{"compound": "Cu4I3Cl", "space_group": "P-43m", "method": "LDA", "V/N [A^3/atom]": 24.1}
{"compound": "CaMgHg₂As₂", "space_group": "P1, #1", "method": "HSE06", "V/N [A^3/atom]": 24.9}
{"compound": "Nb3Au", "space_group": "P4/mmm", "system": "Cd substituting for Au, 1 in 8", "method": "r2SCAN+SOC", "DOS near E_F (about ±0.4 eV) [states/eV per atom]": 0.852}
{"compound": "Ba₂PtZn₂", "space_group": "C2/m, #12", "system": "Au on the Pt site, 1 in 6", "method": "LDA", "DOS near E_F (about ±0.4 eV) [states/eV per atom]": 0.625}
{"compound": "ScAuIn(112̄0) surface", "space_group": "P6̄m2, #187", "system": "4.7 Å film", "method": "HISS", "E_vac − E_F [eV]": 4.09}
{"compound": "SnGe₅", "space_group": "Cm, #8", "system": "As on the Sn site, 1 in 6", "method": "r2SCAN", "theoretical gap between the highest occupied and lowest unoccupied levels [eV]": 0.000}
{"compound": "TaTi₄Tl₃", "space_group": "Cmmm, #65", "method": "PET-OMat-S (machine-learned potential)", "remark": "doubtful: the cell and its end members may not have kept one structure", "formation energy referenced to the Cmmm phases of Ti₅Tl₃ and Ta₅Tl₃ [meV per atom]": -74.63}
{"compound": "Sc₄CoNi₃(110) surface", "space_group": "P4/mmm, #123", "system": "8.8 Å film", "method": "r2SCAN", "net spin moment [Bohr magnetons per atom]": 0.11}
{"compound": "SrCu(112̄0) surface", "space_group": "R3̄m, #166", "system": "8.5 Å film", "method": "LDA", "remark": "doubtful: it includes the strain energy of another functional's geometry", "surface energy σ [J m⁻²]": 0.71}
{"compound": "Ru₇Co(112̄0) surface", "space_group": "P6̄m2, #187", "system": "5.4 Å film", "method": "PBEsol", "surface energy σ [J m⁻²]": 3.67}
{"compound": "LiC₂O₂", "space_group": "C2/m, #12", "system": "Si on the C site (site 2 of 2), 1 in 20", "method": "LDA", "theoretical largest spacing between adjacent energy levels near the Fermi level [eV]": 1.563, "theoretical gap between the highest occupied and lowest unoccupied levels [eV]": 1.563}
{"compound": "Ni2Mo3O8", "space_group": "P63mc", "system": "Bi substituting for Ni (6-fold site), 1 in 4", "method": "LDA+U", "net spin magnetisation per cell [Bohr magnetons]": 4.999}
{"compound": "Ba₂CoB₂O₆(100) surface", "space_group": "C2/m, #12", "system": "4.2 Å film", "method": "r2SCAN", "remark": "not the ground state", "surface energy σ [J m⁻²]": 0.75}
{"compound": "H₃SeBr", "space_group": "R3m, #160", "method": "rev-vdW-DF2", "remark": "doubtful: it relaxed to a cell whose proportions differ from the given one's by over 8%", "bulk modulus B [GPa]": 17}
{"compound": "VFe₂Pt₂(110) surface", "space_group": "C2/m, #12", "system": "9.5 Å film", "method": "SevenNet-l3i5 (machine-learned potential)", "surface energy σ [J m⁻²]": 2.24}
{"compound": "Sc₂Cu₂Zn₃", "space_group": "C2/m, #12", "system": "Al on the Zn site (12-fold site), 1 in 12", "method": "r2SCAN", "substitution energy E_sub [eV]": -0.23}
{"compound": "chalcopyrite CuAlS₂", "space_group": "I4̄2d, #122", "system": "vanadium on the Cu site, 1 in 10", "method": "PBEsol", "substitution energy E_sub [eV]": 1.61}
{"compound": "Y₂FeC₄", "space_group": "Ibam, #72", "system": "neutral C vacancy (6-fold site), 28-atom cell", "method": "PBEsol+DMFT", "maximum long-time d-shell magnetic moment in the paramagnetic phase [Bohr magnetons]": 0.230, "instantaneous d-shell moment (maximum over sites) [Bohr magnetons]": 1.747}
{"compound": "Mo₄TeSe₂S₅", "system": "2D slab", "method": "sX-LDA", "remark": "doubtful: it includes the strain energy of another functional's geometry", "mixing enthalpy ΔH_mix with respect to Mo₂SeS₃ and Mo₂Te₃Se in the same 2D structure [meV per atom]": -1.419}
{"compound": "Ga₃Al₂P₃Sb₂", "space_group": "R3m, #160", "method": "MACE-MPA-0 (machine-learned potential)", "V/N [A^3/atom]": 24.1}
{"compound": "cubic Mg₂Ge", "system": "neutral Cu interstitial, 24-atom cell, Ge-rich", "method": "PET-MAD-S 1.6 (machine-learned potential)", "energy of formation [eV]": 1.23}
{"compound": "In3AgGa4S8", "space_group": "P4/m", "method": "PBEsol", "heat of formation [eV per atom]": -0.54}
{"compound": "LiCaBi", "space_group": "Pnma", "system": "(010) surface, 11.7 Å film", "method": "HSE06", "EA [eV]": 2.65}
{"compound": "CoPtNi₃(112̄0) surface", "space_group": "R3m, #160", "system": "3.9 Å film", "method": "PBEsol", "DOS near E_F (about ±0.2 eV) [states/eV per atom]": 1.555, "spin polarization ratio near the Fermi energy [%]": -71.41, "largest local spin magnetic moment μ_spin [Bohr magnetons]": 1.983}